Computed values

Sr2IrPt3Al4 (space group P-4m2)
functional: r²SCAN
nearest neighbours (Ir–Al): 2.50 Å
nearest neighbours (Pt–Al): 2.50 Å
nearest neighbours (Sr–Al): 3.31 Å

RbNa2LaCl6 (space group R3)
functional: r²SCAN+rVV10
nearest neighbours (Na–Cl): 2.72 Å
nearest neighbours (La–Cl): 2.80 Å
nearest neighbours (Rb–Cl): 3.17 Å

SiO2 (space group C222_1)
functional: r²SCAN
nearest neighbours (Si–O): 1.60 Å

RhPt12Zn3 (space group P4/mmm)
functional: r²SCAN
nearest neighbours (Pt–Zn): 2.74 Å
nearest neighbours (Pt–Pt): 2.75 Å
nearest neighbours (Rh–Pt): 2.76 Å

YPt5Al2 (space group I4/mmm)
functional: r²SCAN
nearest neighbours (Pt–Al): 2.58 Å
nearest neighbours (Y–Pt): 2.90 Å

Na2Se·5H2O (space group Cmcm)
functional: r²SCAN+rVV10
nearest neighbours (O–H): 0.98 Å
nearest neighbours (Na–O): 2.35 Å
nearest neighbours (H–Se): 2.38 Å

TiZn3 (space group P63/mmc)
functional: r²SCAN
nearest neighbours (Zn–Zn): 2.67 Å
nearest neighbours (Ti–Zn): 2.70 Å

Y3Mg3PdCuAg (space group P-6)
functional: r²SCAN
nearest neighbours (Mg–Cu): 2.71 Å
nearest neighbours (Mg–Ag): 2.94 Å
nearest neighbours (Mg–Pd): 2.95 Å
nearest neighbours (Y–Pd): 2.98 Å

LaCuGa4 (space group Cmcm)
functional: r²SCAN
nearest neighbours (Cu–Ga): 2.40 Å
nearest neighbours (Ga–Ga): 2.61 Å
nearest neighbours (La–Ga): 3.02 Å

Nb2InB (space group R-3m)
functional: r²SCAN
nearest neighbours (Nb–B): 2.24 Å
nearest neighbours (Nb–In): 3.06 Å

Zr2Co2Ga (space group C2/c)
functional: r²SCAN
nearest neighbours (Co–Co): 2.20 Å
nearest neighbours (Co–Ga): 2.47 Å
nearest neighbours (Zr–Co): 2.64 Å

Li2OsBr6 (space group P-31m)
functional: r²SCAN+rVV10
nearest neighbours (Os–Br): 2.50 Å
nearest neighbours (Li–Br): 2.67 Å

Mg14GaSi (space group P-6m2)
functional: r²SCAN
nearest neighbours (Mg–Mg): 3.06 Å
nearest neighbours (Mg–Si): 3.06 Å
nearest neighbours (Mg–Ga): 3.11 Å

BaEr2Te4 (space group Pnma)
functional: r²SCAN+rVV10
nearest neighbours (Er–Te): 3.01 Å
nearest neighbours (Ba–Te): 3.51 Å

La3Pt2Zn4 (space group C2/m)
functional: r²SCAN
nearest neighbours (Zn–Zn): 2.56 Å
nearest neighbours (Pt–Zn): 2.60 Å
nearest neighbours (La–Pt): 3.13 Å
nearest neighbours (La–Zn): 3.15 Å

LaFe5P3 (space group Cmcm)
functional: r²SCAN
nearest neighbours (Fe–P): 2.30 Å
nearest neighbours (Fe–Fe): 2.38 Å
nearest neighbours (La–P): 3.00 Å

Li2SnP2O7 (space group P-1)
functional: r²SCAN
nearest neighbours (P–O): 1.50 Å
nearest neighbours (Li–O): 1.92 Å
nearest neighbours (Sn–O): 2.24 Å

Rb2NpF6 (space group P-31m)
functional: r²SCAN
nearest neighbours (Np–F): 2.18 Å
nearest neighbours (Rb–F): 2.80 Å

V4AlC2 (space group Cmcm)
functional: r²SCAN
nearest neighbours (V–C): 2.00 Å
nearest neighbours (V–Al): 2.51 Å

Na2CuPt2O6 (space group C2/m)
functional: r²SCAN+U
nearest neighbours (Cu–O): 1.96 Å
nearest neighbours (Pt–O): 2.01 Å
nearest neighbours (Na–O): 2.36 Å

Sc4ZnC2Bi (space group P-6m2)
functional: r²SCAN
nearest neighbours (Sc–C): 2.28 Å
nearest neighbours (Sc–Zn): 2.98 Å
nearest neighbours (Sc–Bi): 3.19 Å

RbNa2Tl3I6 (space group C2/m)
functional: r²SCAN+rVV10
nearest neighbours (Na–I): 3.19 Å
nearest neighbours (Tl–I): 3.36 Å
nearest neighbours (Rb–I): 3.50 Å

Cs4P2S9 (space group C2/c)
functional: r²SCAN+rVV10
nearest neighbours (P–S): 2.00 Å
nearest neighbours (S–S): 2.06 Å
nearest neighbours (Cs–S): 3.50 Å

AmGeO (space group R-3m)
functional: r²SCAN
nearest neighbours (Am–O): 2.34 Å
nearest neighbours (Ge–Ge): 2.46 Å